Calculated properties

r2SCAN on HSE06 geometries predicts that the Cu$_{\mathrm{Zn}}$–V$_{\mathrm{O}}$ complex in wurtzite zinc(II) oxide (P6$_{3}$mc) (charge +2, spin 1/2, about Cs symmetry, nucleus: Zn with 4 O at 1.96 to 2.02 Å, 3.09 Å from the atom with the most spin, mean of 2 alike) (remark: the isotropic part lacks core polarization) has an isotropic hyperfine coupling constant of ⁶⁷Zn of -2.96 MHz and a ⁶⁷Zn dipolar hyperfine coupling T (A∥ = a$_{iso}$ + 2T) of -0.43 MHz.